Simulation summary

With transition-state theory on ωB97M-V//r2SCAN+rVV10, we obtain for the reaction [C2H2N3]* + HfCp(NMe2)3 → NMe2* + [C2H2N3]Hf(C5H5)(NMe2)2* (HfCp(NMe2)3 = (cyclopentadienyl)tris(dimethylamido)hafnium) at a full inhibitor layer of 1,2,4-triazole (bound by triazole + OH* → C2H2N3* + H2O; 4.2 per nm²), less one molecule per cell, on amorphous HfO2 with 6.7 OH per nm² (1.19 nm² cell, gas at 10 Pa) (remark: not checked against measurements; an unconfirmed saddle; one patch of a glass that a learned potential made; the product can fall back, so it assumes a further step that takes 1 s; with estimated vibrations) a log10 of the net rate per site in s⁻¹ at 150 °C, ignoring competing reactions of -11.1, a log10 of the net rate per site in s⁻¹ at 250 °C, ignoring competing reactions of -11.9 and a log10 of the net rate per site in s⁻¹ at 350 °C, ignoring competing reactions of -13.0.